Task: estimate the HSE06 result for B3C3Li2Na [Pnma].
Answer: calculated least direct gap 1.98 eV

Q: What does r2SCAN give for rubidium calcium scandium telluride (Rb2CaSc2Te5) [R3m]?
A: The density is 4.54 g/cm³, the energy above competing phases is 49 meV/atom and the cohesive energy is 3.81 eV/atom.

Q: What does r2SCAN give for copper hafnium oxide (Cu2HfO3) [P21/c]?
A: The density is 7.49 g/cm³ and the cohesive energy is 5.87 eV/atom.

Task: estimate the r2SCAN result for scandium niobium oxide (Sc2NbO5) [P21/c].
Answer: density 4.18 g/cm³, energy above competing phases 69 meV/atom and cohesive energy 7.00 eV/atom